Computed values

We ran r²SCAN+rVV10 on a surface Cu atom (bonded to 9 Cu, and to O of the adsorbate; 0.1 Å above the adsorbate-free surface's top heavy atom) beside intact adsorbed acetone on bare Cu(111) surface (coverage 1.14 per nm²) and found that its smallest bond length d(Cu–Cu) is 2.53 Å, its Cu-Cu bond length (max) is 2.56 Å and its Cu(surface)-O(adsorbate) bond distance is 2.07 Å.